crystal  symmetry  case  theory  remark  cleavage energy [J m-2]
hexagonal zinc thioindate  No. 186  sheet, number of layers: 1  DFT (LDA)  -  0.4
SnZrBr6  No. 12  sheet, number of layers: 1  HSE06+D3  -  0.1
NbS2Br2  C2/m  sheet, 2 layers  MACE-MPA-0+D3(BJ) (machine-learned potential)  -  0.4
Sn2Te3  No. 166  sheet, 2-layer stack  r2SCAN+rVV10  doubtful  0.3